{"compound": "one added water molecule (whole or as two hydroxyls) in amorphous InGaZnO4 of low density (5.53 g/cm³)", "system": "at a site beside a void where it rests at charge 0 as two hydroxyls, with O bonded to In at 2.11 Å, In at 2.16 Å, and O bonded to Ga at 1.89 Å, Zn at 2.02 Å, Fermi level at the conduction band minimum, against water vapour", "method": "HSE06", "remark": "a learned potential made the glass; not checked against measurements, and a related check on crystals missed; without dispersion; one site in one model", "E_f (q = 0) [eV]": -1.34}